crystal; system; method; remark; core-level W 4f7/2 binding energy (from the Fermi level, calibrated to one measured line) [eV]; core-level W 4f7/2 binding-energy shift (relative to the substrate's own line) [eV]
bare W(110); "surface W atom (bonded to 10 W, and to Cl and In of the adsorbate; 0.1 Å above the adsorbate-free surface's top heavy atom) beside reacted InCl3 (split into In (on W) and 3 × Cl (on W)), coverage 0.88 per nm²"; RPBE ΔSCF on r2SCAN+rVV10 geometries; "its lab check passed, but had no case like this; other products may be lower"; 31.32; -0.07